formula	system	functional	remark	Si 2p3/2 BE (vs. E$_{vac}$ of the adsorbate-free surface, one-point calibration to experiment) [eV]	Si 2p3/2 core-level shift with respect to the substrate line [eV]	initial-state part of BE(Si 2p3/2) − BE(substrate Si 2p3/2) [eV]	screening component of the substrate-referenced silicon 2p3/2 binding-energy shift [eV]
Si(100)-(2×1), with one H on each dimer atom	surface Si atom (bonded to 3 Si, and to Ti of the adsorbate; 0.2 Å above the adsorbate-free surface's top heavy atom) beside the adsorbed product of the step Si-H* + Ti(NMe2)4 → Si-Ti(NMe2)3* + HNMe2, coverage 0.85 per nm²	r²SCAN ΔSCF on r²SCAN+rVV10 geometries	its lab check passed, but had no case like this; the product may have lower forms	103.48	-0.36	-0.38	0.02